Calculated properties

Formula; Space group; Case; Theory; Remark; Result
ferroelectric LN; R3c; Hf incorporated on the Li sublattice (Hf_Li), in the growth limit that most favours this defect; r2SCAN with HSE06 band edges; further charges may be stable; formation energy with the Fermi level at midgap -3.46 eV
Rb2Cu(O2)Cl4; I4/mmm; -; r2SCAN+rVV10; -; total magnetic moment per atom 0.00 μ_B/atom
Ag2MgSnS4; P-42m; neutral Sn vacancy, Sn-rich; r²SCAN; -; formation energy of the unrelaxed defect 6.11 eV
wolframite-type magnesium tungsten oxide; P2/c; antisite Mg on the W sublattice (Mg_W), in the growth limit that most favours this defect; r2SCAN with HSE06 band edges; -; formation energy with the Fermi level at midgap 5.32 eV